DFT results

Yb2Zn(SO4)2(TeO3)2 (P-1) by r2SCAN -> bulk modulus B 43 GPa
Hf4GeAs3 (P-3m1) by r2SCAN -> shear modulus G 78.6 GPa, modulus of elasticity in tension 197 GPa, ν 0.25, D_calc 10.6 g cm⁻³, bulk modulus (K) 131 GPa, Ranganathan–Ostoja-Starzewski anisotropy index 0.66
Fe5Y2C4 (Fmmm) by r2SCAN -> partial DOS of Y 4d states at E_F per eV and Y atom 0.50, partial DOS of Fe 3d states at E_F per eV and Fe atom 0.71, partial DOS of C 2p states at E_F per eV and C atom 0.12
FeRbF4 (Pbcm) by r2SCAN+U -> main component V_zz of the EFG tensor at Rb 5.02 ×10²¹ V/m², (V_xx − V_yy)/V_zz at the Rb site 0.62, Rb NQCC (absolute value) 16.2 MHz, max. NQR freq. (Rb) 8.62 MHz, main component V_zz of the EFG tensor at Fe -8.80 ×10²¹ V/m², (V_xx − V_yy)/V_zz at the Fe site 0.07
Mn4MoV (C2) by r2SCAN -> partial DOS of V 3d states at E_F per eV and V atom 0.98, partial DOS of Mo 4d states at E_F per eV and Mo atom 0.85, partial DOS of Mn 3d states at E_F per eV and Mn atom 0.54
Ag2YSb2 (Cmcm) by r2SCAN -> enthalpy of formation -0.54 eV per atom
Cu11P3 (Amm2) by r2SCAN -> ε_2 at 0.5 eV excluding the intraband (Drude) term 57, ε_2 at 0.75 eV excluding the intraband (Drude) term 53, ε_2 at 1 eV excluding the intraband (Drude) term 42, ε_2 at 1.25 eV excluding the intraband (Drude) term 34, ε_2 at 1.5 eV excluding the intraband (Drude) term 28, ε_2 at 2 eV excluding the intraband (Drude) term 20
Rb3DyHo2O6 (C2/m) by r2SCAN shifted to the HSE06 gap (remark: 4f levels left out) -> lowest photon energy with direct absorption coefficient α_dir ≥ 1 μm⁻¹ 5.27 eV, calculated energy difference ΔE (absorption onset minus band gap) 0.17 eV, lowest photon energy with direct absorption coefficient α_dir ≥ 10 μm⁻¹ 5.57 eV, direct contribution to the absorption coefficient at 589 nm 0.00 per μm, ideal solar conversion efficiency of a 0.5 micron thick PV cell without phonon-assisted absorption 0.0 %
CrFe2GaN (C2/m) by r2SCAN -> shear modulus G 81.3 GPa, modulus of elasticity in tension 204 GPa, ν 0.26, D_calc 7.08 g cm⁻³, bulk modulus (K) 139 GPa, Ranganathan–Ostoja-Starzewski anisotropy index 0.24
Y2MnScS6 (P21/c) by r2SCAN -> electron effective mass 2.70 m0
CuCs2F6 (I4/mmm) by r2SCAN -> mean Bader effective charge Q_B of Cs 0.94 e, mean Bader effective charge Q_B of Cu 1.81 e, mean Bader effective charge Q_B of F -0.62 e
Pr3Ni (Pnma) by r2SCAN -> elastic constant C44 6.6 GPa, elastic constant C55 17.0 GPa, elastic constant C66 17.8 GPa
InVRh2 (I4/mmm) by r2SCAN -> mean Bader effective charge Q_B of Rh -0.85 e, mean Bader effective charge Q_B of V 1.19 e, mean Bader effective charge Q_B of In 0.52 e
C30H22N4O8 (P-1) by r2SCAN+rVV10 -> 2p orbital population per C atom (occupied states) 2.6, centroid of the occupied C 2p PDOS (E_VBM = 0) -4.98 eV, 1s orbital population per H atom (occupied states) 0.6, centroid of the occupied H 1s PDOS (E_VBM = 0) -6.18 eV, 2p orbital population per O atom (occupied states) 4.7, centroid of the occupied O 2p PDOS (E_VBM = 0) -3.00 eV
YScN2 (P4/mmm) by r2SCAN with spin–orbit coupling -> bandgap (r2SCAN, SOC included) 0.40 eV
AlNi8Y3 (R3m) by r2SCAN -> enthalpy of formation -0.38 eV per atom
C10H11NO3S (P-1) by r2SCAN+rVV10 -> mean Bader effective charge Q_B of C 0.15 e, mean Bader effective charge Q_B of H 0.06 e, mean Bader effective charge Q_B of O -1.29 e, mean Bader effective charge Q_B of N -1.44 e, mean Bader effective charge Q_B of S 3.14 e
Nb2Ba3S7 (I4/mmm) by r2SCAN+rVV10 -> partial DOS of Ba 5d states at E_F per eV and Ba atom 0.050, partial DOS of Nb 4d states at E_F per eV and Nb atom 0.92, partial DOS of S 3p states at E_F per eV and S atom 0.087
PbMgB2O6 (R-3) by r2SCAN -> m_e* (∥ ab) 0.70 m0, c-axis electron effective mass 3.2 m0
Ti4Rb2H3F21 (P-1) by r2SCAN -> elastic constant C11 22.5 GPa, elastic constant C12 6.1 GPa, elastic constant C13 9.3 GPa, elastic constant C22 31.6 GPa, elastic constant C23 7.9 GPa, elastic constant C33 20.5 GPa
InCuF6 (R-3) by r2SCAN -> mean Bader atomic volume of copper 6.9 Å^3, mean Bader atomic volume of indium 11.1 Å^3, mean Bader atomic volume of fluorine 13.6 Å^3
Bi2In6Pt (P-62m) by r2SCAN+rVV10 -> 5d orbital population per Pt atom (occupied states) 9.0, DOS-weighted average of E − E_F over occupied Pt 5d states -3.67 eV, 5s orbital population per In atom (occupied states) 1.3, DOS-weighted average of E − E_F over occupied In 5s states -4.80 eV, 5p orbital population per In atom (occupied states) 1.7, 6s orbital population per Bi atom (occupied states) 1.7
Zn4IrCa (Pmma) by r2SCAN -> bandwidth of hyperbolic dispersion 0.00 eV, average interband contribution to Im(ε) in the 800–2500 nm range 47
Nb3MgBi6O18 (P1) by r2SCAN -> 2p orbital population per O atom (occupied states) 4.9, centroid of the occupied O 2p PDOS (E_VBM = 0) -2.59 eV